aqueous [AgI3]²⁻ (trigonal planar, singlet) was studied in B3LYP-D4/C-PCM with 12 explicit outer waters, where its average Ag–I bond length equals 2.840 Å, its count of donated hydrogen bonds to outer-sphere water equals 0.00 and its number of hydrogen bonds accepted from outer-sphere water molecules equals 8.